First-principles data

ordered VPdGe₀.₅Si₀.₅ [Pmc2₁, #26], keeping the Ta₂Pd₂GeSi lattice
functional: r2SCAN
net spin moment: 0.58 μB per atom

Cu₂SrSiS₄ [P-42c, #112]
functional: HSEsol
calculated VBM–CBM gap: 1.86 eV
experimental value: Cu2SrSiS4 (trigonal): band gap 3.04 eV

brownmillerite Sr2In2O5 [Ima2], -0.5% uniaxial strain along [010]
functional: PBEsol
ΔE vs. the undeformed cell: 0.180 meV/atom
longitudinal stress in uniaxial tension (+) or compression (−): -0.622 GPa

ZrHfS₃ [C2/m, #12], +0.8% strain applied along the [100] axis
functional: PET-MAD-S 1.6 (machine-learned potential)
ΔE vs. the undeformed cell: 0.492 meV/atom
longitudinal stress in uniaxial tension (+) or compression (−): 0.984 GPa

K3TeO3F3 [R3], +3% biaxial strain in the (0001) plane
functional: r2SCAN
electron effective mass m*: 0.76 mₑ

SnAu₂La [R-3m, #166]
functional: r2SCAN
remark: doubtful: it includes the strain energy of another functional's geometry
ΔH_f: -0.74 eV atom⁻¹

BiSF [P6₃mc, #186]
functional: rev-vdW-DF2
single-crystal elastic constant C13: 43.07 GPa
single-crystal elastic constant C33: 56.26 GPa
single-crystal elastic constant C44: 11.82 GPa
Poisson's ratio (Voigt–Reuss–Hill average): 0.359

VCoGe2 [P4/nmm], +1% biaxial strain in the (001) plane, other dimensions held
functional: r2SCAN
density of electronic states g(E) within roughly 0.2 eV on either side of the Fermi level: 0.719 states/eV per atom
ΔE vs. the undeformed cell: 3.327 meV/atom
average in-plane stress (tensile positive): 3.753 GPa

NbZrC [P-3m1, #164]
functional: r2SCAN
lattice constant a: 3.218 Å
lattice constant c: 20.89 Å
mass density: 6.954 g/cm3
nearest-neighbor distance averaged over all atoms: 2.242 Å
min. C–1NN distance: 2.201 Å
maximum first-shell bond length around carbon: 2.306 Å

In₃Ni₄Ti [I4/mmm, #139], keeping the TiRh₄In₃ lattice
functional: r2SCAN-L
calculated VBM–CBM gap: 0.00 eV

ZnPtTaLi [F-43m, #216]
functional: HSE06
Poisson's ratio (Voigt–Reuss–Hill average): 0.285
longitudinal wave speed c_L in a polycrystal: 4.731 km/s
isotropic aggregate V_S: 2.594 km/s
Debye temperature from elastic constants: 353.6 K

CuYS₂ [C2/m, #12], keeping the YCuSe₂ lattice
functional: HSE06
calculated lowest direct band-gap energy E_dir: 2.830 eV
isotropic shear modulus μ (Hill approximation): 27.63 GPa
Young's modulus (Voigt–Reuss–Hill average): 65.17 GPa
Poisson's ratio (Voigt–Reuss–Hill average): 0.179
longitudinal wave speed c_L in a polycrystal: 4.300 km/s
isotropic aggregate V_S: 2.688 km/s

VWS₂Te₂ [P-6m2, #187], ferromagnetic (10-10) planes stacked antiferromagnetically
functional: rev-vdW-DF2
mean atomic volume: 20.5 Å3/atom

A15 IrCr₃, (001) biaxial strain, ε_∥ = +3%, ε_⊥ = 0
functional: PBEsol
density of electronic states g(E) within roughly 0.2 eV on either side of the Fermi level: 1.612 states/eV per atom
ΔE vs. the undeformed cell: 41.92 meV/atom
average in-plane stress (tensile positive): 17.94 GPa

PdNiCo₁₀Mn₈ [I4/mmm, #139], at a pressure of 2.5 GPa
functional: PBEsol
net spin moment: 1.68 μB per atom

L12 AuPd₃
functional: PBEsol
mean Fermi speed: 2.842 10⁵ m/s

Pt₅Co [P4/mmm, #123]
functional: PBEsol
mean atomic volume: 14.3 Å3/atom

ordered K₂.₅Li₀.₅Sb₀.₅As₀.₅ [R3m, #160]
functional: r2SCAN
calculated lowest direct band-gap energy E_dir: 1.086 eV

beta-oxygen, under biaxial strain of -2% in the (0001) plane
functional: r2SCAN+D3(BJ)+SOC
net spin moment: 1.00 μB per atom

C₄H₆Cl₁₀Si₄ [P-1, #2]
functional: GLLB-SC
directionally averaged hole effective mass (harmonic mean): 2.774 mₑ

ordered Hf₀.₂₅Ti₁.₇₅BN [Cm, #8]
functional: r2SCAN
mass density: 6.120 g/cm3
nearest-neighbor distance averaged over all atoms: 1.982 Å
lattice constant a: 6.356 Å
lattice parameter b: 6.093 Å
lattice constant c: 8.731 Å
conventional unit cell angle β: 100.5 deg

Ta2TiWCo8 [P-4m2]
functional: r2SCAN
remark: doubtful: two programs disagree under PBEsol
reflectance (589 nm): 59.03 %
optical extinction coefficient at a wavelength of 589 nm: 3.701
optical extinction coefficient at a wavelength of 193 nm: 2.345

TlSrO₆Cl [P312, #149]
functional: PBEsol
isotropic shear modulus μ (Hill approximation): 31.77 GPa
Young's modulus (Voigt–Reuss–Hill average): 84.91 GPa
single-crystal elastic constant C11: 176.6 GPa
single-crystal elastic constant C12: 116.3 GPa
single-crystal elastic constant C13: 43.38 GPa
single-crystal elastic constant C33: 95.64 GPa

BiIn₂Cu₂Co₂Sb [P1, #1]
functional: HSE06
density of electronic states g(E) within roughly 0.4 eV on either side of the Fermi level: 0.372 states/eV per atom